Formula	Case	Method	Remark	Result
amorphous In-Ga-Zn oxide (In:Ga:Zn = 2:1:2)	O vacancy with one H 3.3 Å away (charge 0; as H on metal; the missing O was bonded to 1 In, 1 Ga and 1 Zn; the metals nearest to the vacant site are In at 1.7 Å, Zn at 2.1 Å, In at 2.2 Å, Ga at 3.4 Å and In at 3.5 Å)	r2SCAN	not checked against measurements; a learned potential made the glass; this form is never the stable one in HSE06	In, Ga and H hyperfine-induced ESR width (SD of the full spectrum about its centre) 417.7 mT; RMS field spread σ_B of the whole In, Ga and H EPR hyperfine pattern about its center of gravity (largest single-nucleus contribution excluded) 34.3 mT; effective fraction of the ~160-atom cell over which the spin is delocalised (participation ratio) 0.043
amorphous In-Ga-Zn-O (In:Ga:Zn = 1:1:4)	O vacancy holding one H (charge 0; with one electron trapped on metals)	r2SCAN	not checked against measurements; a learned potential made the glass; such forms are almost never the stable ones; most sites may ionize in a larger cell; some sites have a separate and much higher structure than the next lower charge's	site-averaged root-mean-square width of the overall ESR hyperfine envelope from In, Ga and H nuclei (11 sites) 226.3 mT; minimum standard deviation of the full EPR spectrum due to In, Ga and H hyperfine coupling among 11 sites 8.3 mT; total In, Ga and H hyperfine broadening of the ESR signal (1σ), highest of 11 sites 730.6 mT; site-to-site variability (1σ) of the overall EPR envelope width, taken as a standard deviation, from In, Ga and H hyperfine structure (11 sites) 263.8 mT